First-principles data

## tetragonal Al5Ni2Pt2Rh (110) surface (P4/mmm), 8.3 Å thick
SOGGA results
remark: doubtful: it includes the strain energy of another functional's geometry
E_surf: 1.7 J m⁻²

## monoclinic AgAl12Cu4IrPt2 (Cm)
SevenNet-l3i5 (machine-learned potential) results
formation energy from the elements: -0.5 eV per atom

## triclinic AgAs2CuO4 (P1)
rSCAN results
remark: doubtful: it includes the strain energy of another functional's geometry
formation energy from the elements: -0.9 eV per atom

## monoclinic Ge6S3SnTe4 (Cm), V_Ge⁰ defect (3-fold site), 28-atom cell, chemical potentials of the pure elements
TM results
remark: doubtful: it includes the strain energy of another functional's geometry
E_form: 0.5 eV

## tetragonal FSe2SrY (100) surface (P4/nmm), 8.1 Å thick
DFT-r2SCAN results
E_surf: 0.7 J m⁻²

## orthorhombic CuTeY2 (110) surface (Cmcm), 7.9 Å thick
DFT (LDA) results
remark: doubtful: it includes the strain energy of another functional's geometry
E_surf: 1.2 J m⁻²

## trigonal silver hydrogen phosphate (Ag2HPO4) (P3_112), Pb_Ag defect (5-fold site), on 1 of 6 sublattice sites
DFT-HSE06 results
computed widest DOS gap near the Fermi level E_F: 2.234 eV
computed gap between the highest occupied and lowest unoccupied levels: 0.000 eV

## orthorhombic Nb12Sb3Ta (Pmmm), Sb_Nb⁰ defect (site 2 of 5), 32-atom host supercell
DFT-r2SCAN results
remark: doubtful: the average over energy may be far from the value at the Fermi level itself, and can even change the other way
electronic DOS in a window of about ±0.4 eV centered on the Fermi energy: 0.673 states/eV per atom

## monoclinic O5Sc2Sr2 (C2/m)
DFT-HSE06 results
a: 11.53 Å
b-axis lattice constant: 4.126 Å
lattice parameter c: 6.095 Å
density ρ: 4.300 g/cm^3
avg. NN distance r_NN: 2.109 Å
cell angle beta (conventional cell): 113.2 °

## monoclinic Ag2SSnTe2 (Cm), Se_Te defect, on 1 of 12 sublattice sites
PET-OMAD-S (machine-learned potential) results
substitution energy: -0.3 eV

## monoclinic AsPd2Te (010) surface (P2_1/c), 6.4 Å thick
DFT-r2SCAN results
electronic DOS in a window of about ±0.2 eV centered on the Fermi energy: 0.566 states/eV per atom

## alpha-thorium tetrachloride (100) surface, 6.4 Å thick
DFT-HSE06 results
remark: doubtful: the cells may differ in a second way, such as a distortion that only some of them made, so their differences needn't come from the stated change
computed minimum direct band gap: 5.926 eV

## cubic potassium hexachloromanganate(II) (K4MnCl6) (Im-3m), Br_Cl defect, on 1 of 18 sublattice sites
DFT-r2SCAN results
net magnetic moment of the simulation cell (spin only): 15 μ_B
max. atomic spin moment m_s: 4.574 μ_B

## tetragonal Al6CoRh3Ru2 (I4/mmm)
r2SCAN+rVV10 results
remark: doubtful
electronic DOS in a window of about ±0.4 eV centered on the Fermi energy: 0.257 states/eV per atom

## monoclinic Cu2InS6Sn2Y (C2)
SOGGA11 results
strong optical absorption onset E_onset at 10 μm⁻¹: 1.667 eV
power reflection coefficient at 589 nm: 36.06 %
refractive index n (λ = 589 nm): 3.762
k at 589 nm: 0.926
refractive index n (λ = 193 nm): 1.691
k at 193 nm: 1.993

## tetragonal AgAuSc (110) surface (P4/mmm), 9.9 Å thick
SevenNet-0 (machine-learned potential) results
E_surf: 0.9 J m⁻²

## CdI2-type silicon disulfide (P-3m1), Nb_Si defect, on 1 of 9 sublattice sites
optB86b-vdW+U results
remark: doubtful: the moment doesn't fit the electron count, so bands are partly filled on this k-mesh
net magnetic moment of the simulation cell (spin only): 0.799 μ_B
max. atomic spin moment m_s: 0.379 μ_B

## tetragonal H4K2Mg (100) surface (I4/mmm), 10.0 Å thick
HSE12s results
electron affinity: 0.9 eV

## rhombohedral AlN4Sc2Y (R-3m), V_Al⁰ defect, 32-atom host supercell
DFT-HSE06 results
computed widest DOS gap near the Fermi level E_F: 0.639 eV
computed gap between the highest occupied and lowest unoccupied levels: 0.000 eV
net magnetic moment of the simulation cell (spin only): 3 μ_B
max. atomic spin moment m_s: 0.412 μ_B

## rhombohedral Ge2O6SnZn (R3), F_i⁰ defect, 40-atom cell, chemical potentials of the pure elements
LAK results
remark: doubtful: it includes the strain energy of another functional's geometry
E_form: -2.0 eV

## trigonal Al6CoCu2Ir (P3m1)
DFT (LDA) results
electronic DOS in a window of about ±0.4 eV centered on the Fermi energy: 0.291 states/eV per atom

## tetragonal AlCu2InS4 (100) surface (I-42m), 8.1 Å thick
DFT-PBEsol results
electron affinity: 4.2 eV

## tetragonal AlNb2Ta (110) surface (P4/mmm), 9.5 Å thick
r2SCAN+SOC results
computed band-gap energy: 0.0 eV

## AsHf4PSb2, slab cut parallel to the (11-20) plane, ca. 8 Å thick, outermost phosphorus exchanged for boron
vdW-DF3-opt2 results
E_vac − E_F: 4.4 eV

## orthorhombic Al4CuPdSc2 (010) surface (Amm2), 10.3 Å thick
DFT-PBEsol results
electronic DOS in a window of about ±0.2 eV centered on the Fermi energy: 0.502 states/eV per atom

## W3Mo (I4/mmm), neutral Mo vacancy, 32-atom cell, W-rich
r2SCAN+SOC results
E_form: 3.7 eV

## CoNiW2P4 (P-3m1), neutral Ni-on-Co antisite, 32-atom cell
DFT-r2SCAN results
average outward movement of the atoms coordinating the defect site: 0.030 Å
max. displacement of host atoms: 0.031 Å

## monoclinic Ge3NiPd3Pt2 (Pm), Si_Pt defect (4-fold site), on 1 of 8 sublattice sites
DFT-r2SCAN results
electronic DOS in a window of about ±0.4 eV centered on the Fermi energy: 0.269 states/eV per atom

## MgCu2TiS4 (I-4)
DFT-r2SCAN results
remark: doubtful
harmonic mean of the directional hole effective masses: 1.314 mₑ

## V6Pd3NiAg2 (C2/m)
DFT-r2SCAN results
density ρ: 8.940 g/cm^3
avg. NN distance r_NN: 2.548 Å
a: 9.565 Å
b-axis lattice constant: 5.285 Å
lattice parameter c: 6.617 Å
cell angle beta (conventional cell): 93.00 °

## tetragonal HfN4NbTi2 (P4mm), Sn_Ti defect (site 1 of 2), on 1 of 8 sublattice sites
DFT-r2SCAN results
remark: doubtful: it includes the strain energy of another functional's geometry
substitution energy: 6.8 eV

## W4Mn (I4/m), (100) surface, 3.4 Å film
DFT-HSE06 results
magnetization M: 0.8 μB/atom